Calculated properties

AM05 predicts that zincblende aluminum phosphide (uniaxially strained by +2% along [110]) has a theoretical E_g of 1.40 eV. When unstrained AlP (cubic, F-43m) is measured, the band gap is 2.42 eV. PET-OMAD-S (machine-learned potential) gives V4W in R-3m (at 12 GPa) a V/N of 12.7 Å^3/atom. r²SCAN+D3(BJ) predicts that ZrOHI in R-3m (P = 2 GPa) has a lowest ω_opt(Γ) (< 0 if imaginary) of 60.13 cm^-1. HSE12 gives InGa3P2As2 in P-4m2 a theoretical E_g of 1.79 eV. DFT-LDA gives CaLaPd2As2 in P-3m1 a ΔH_f of -1.14 eV/atom. GGA-PBEsol gives ZrTi2Pd3Zn6 in Imm2 a V/N of 14.7 Å^3/atom. PET-OMAD-S (machine-learned potential) predicts that TaZr2W2Mo in Amm2 (remark: without LO-TO splitting) has a highest optical phonon frequency at Γ of 241 cm^-1. HSE predicts that RhPdO2 in R-3m (under uniaxial strain of -3% in the [11-20] direction, other dimensions fixed) has a lowest ω_opt(Γ) (< 0 if imaginary) of 154.3 cm^-1.